Simulation summary

1. NiGe<sub>2</sub>SeTe<sub>2</sub> in No. 139, on the lattice of SnGe2SeTe2: r2SCAN mean distance to the nearest neighbour 2.545 Å, mean distance from the Ni site to its 6 nearest neighbours 2.847 Å
2. LaNbS4 in I41/a, on the lattice of LaVS4: r2SCAN mean distance to the nearest neighbour 2.376 Å, mean distance from the Nb site to its 4 nearest neighbours 2.271 Å
3. SrCaPb in No. 62, +2.4% shear strain between [010] and [001]: r2SCAN mean distance to the nearest neighbour 3.298 Å, shortest distance from Sr to its first shell of neighbours 3.487 Å, longest distance from Sr to its first shell of neighbours 4.006 Å
4. CaScIrPt in No. 38, on the lattice of CaLaIrPt: PBEsol mean distance to the nearest neighbour 2.768 Å, mean distance from the Sc site to its 7 nearest neighbours 2.992 Å
5. Ca<sub>2</sub>Ir<sub>2</sub>Al in No. 71, +1.5% uniaxial strain along [001], other dimensions held: r2SCAN mean distance to the nearest neighbour 2.717 Å, shortest distance from Ir to its first shell of neighbours 2.515 Å, longest distance from Ir to its first shell of neighbours 2.603 Å
6. Fe<sub>3</sub>C in No. 167, spins up-up-down: PBEsol mean distance to the nearest neighbour 1.884 Å
7. KCuH<sub>3</sub> in No. 139, on the lattice of KAuH3: r2SCAN mean distance to the nearest neighbour 1.823 Å, mean distance from the Cu site to its first shell of neighbours 1.537 Å
8. ZnGaAlSe<sub>4</sub> in No. 82, on the lattice of ZnGaAlS4: r2SCAN mean distance to the nearest neighbour 2.347 Å, mean distance from the Se site to its 3 nearest neighbours 2.361 Å